DFT results

When Sn<sub>4</sub>PbSe<sub>5</sub> (R-3m) is calculated with GGA-PBEsol, the E<sub>form</sub> is -0.47 eV atom⁻¹.